Computed values

compound & symmetry & system & theory & remark & surface energy γ [J/m²] \\
\hline
Ag2S & P212121 & (001) surface, 3.5 Å film & DFT-PBEsol & - & 0.43 \\
half-Heusler ZrNiGe & F-43m, no. 216 & (110) surface plane, 8.2 Å thick layer & rVV10 & doubtful: it includes the strain energy of another functional's geometry & 2.20 \\
MgCdZnTe3 & Imm2 & (010) surface, 6.7 Å film & hybrid DFT (HSE06) & - & 0.30 \\
Ba2Ca7 & P-31m, no. 162 & (10-11) surface plane, 10.1 Å thick layer & DFT-PBEsol & - & 0.51 \\
Pt2AgTe3 & P-3m1, no. 164 & (0001) surface plane, 10.3 Å thick layer & MS-PBEl & doubtful: it includes the strain energy of another functional's geometry & 0.08 \\
RbTlAu2I4 & I222 & (010) surface, 12.8 Å film & DFT-PBEsol & - & 0.08 \\
Cu2InSe2S & Cc, no. 9 & (010) surface plane, 11.7 Å thick layer & DFT (r2SCAN) & - & 0.53 \\
Cd3ZnS3Se & Cm, no. 8 & (010) surface plane, 8.1 Å thick layer & DFT-PBEsol & - & 0.34 \\